Computed values

formula & space group & system & measured & theory & remark & result \\
\hline
ordered Hf₀.₅Zr₀.₅O₂ & P1̄ & interstitial zinc (Znᵢ), ordered alloy & - & hybrid DFT (HSE06) & a lower state may be missing; the host's gap may be too narrow; this method missed its lab check & (2+/0) CTL above the VBM 4.30 eV; (2+/0) CTL below the CBM 1.15 eV \\
beta-Si3N4 & P63/m & vacancy of Si, net spin 1 μB at charge -1 and 0 μB at charge -2 & - & hybrid DFT (HSE06) & - & (-/2-) CTL above the VBM 1.68 eV; (-/2-) CTL below the CBM 4.09 eV \\
3C-gallium monophosphide & - & carbon-on-phosphorus substitution (C_P) & GaP (F-43m): defect level above the valence band = 0.054 eV (for C, acceptor); GaP (zincblende, F-43m): defect level above the valence band = 0.0543 eV (for C, shallow acceptor, P site) & DD-RSH-CAM + a hydrogenic model with r2SCAN's band mass & this method missed its lab check & (0/-) CTL above the VBM 0.06 eV; (0/-) CTL below the CBM 2.25 eV \\
Sb on S's site in free-standing monolayer 1T-SnS2 & - & - & - & hybrid DFT (HSE06) & the same atoms are lower as another defect; such values missed their lab check & (2+/+) CTL above the VBM 0.42 eV; (2+/+) CTL below the CBM 2.10 eV; ε(+2/+1) vs. vacuum -7.02 eV; (+/0) CTL above the VBM 1.34 eV; (+/0) CTL below the CBM 1.18 eV; ε(+1/0) vs. vacuum -6.10 eV \\
3C-carborundum & F4̄3m & interstitial zinc (Znᵢ) & - & r2SCAN with HSE06 band edges + a hydrogenic model with r2SCAN's band mass & a lower state may be missing & (2+/+) CTL above the VBM 2.06 eV; (2+/+) CTL below the CBM 0.17 eV; (+/0) CTL above the VBM 2.19 eV; (+/0) CTL below the CBM 0.04 eV \\
Zr_Mo+V_Se defect complex in free-standing 2H-MoSe₂ single layer & - & - & - & hybrid DFT (HSE06) & such values missed their lab check & (+/0) CTL above the VBM -0.07 eV; (+/0) CTL below the CBM 2.05 eV; ε(+1/0) vs. vacuum -5.79 eV; (0/-) CTL above the VBM 0.74 eV; (0/-) CTL below the CBM 1.23 eV; ε(0/-1) vs. vacuum -4.98 eV \\
monoclinic hafnium(IV) oxide & P2₁/c & tin-on-hafnium substitution adjacent to an oxygen vacancy (Sn_Hf–V_O), ground-state configuration in each charge state & - & DFT (r2SCAN) & its two charges lie on unlike sites or axes; not checked against measurements & (2+/0) CTL above the VBM 2.24 eV; pressure coefficient of the energy separation from the VBM up to the (+2/0) level -1 meV/GPa; pressure coefficient of EC − ε(+2/0) 6 meV/GPa \\
zinc-blende aluminium arsenide & F4̄3m & interstitial phosphorus (Pᵢ) & - & r2SCAN with HSE06 band edges + a polaron self-interaction correction & a lower state may be missing; may be too deep; a charge may not be stable & (0/-) CTL above the VBM 1.11 eV; (0/-) CTL below the CBM 0.98 eV \\